Co (Fm-3m), interstitial H paired with Mn substituting for Co, 108-site cell, d_pair = 3.95 Å, 1 host neighbor in common, CN(H–Co) = 6 by r2SCAN -> magnetic moment on the Mn atom 3.43 Bohr magnetons, magnetic moment on the H atom 0.02 Bohr magnetons
AlCTa₂ (P6₃/mmc), interstitial manganese diffusion by r2SCAN -> magnetic moment of Mn in the lowest-energy state 2.55 Bohr magnetons, defect-induced volume change upon relaxation, lowest-energy state 10.7 Å^3, minimum Mn-Al distance in the ground state 2.28 Å, minimum Mn-Ta distance in the ground state 2.62 Å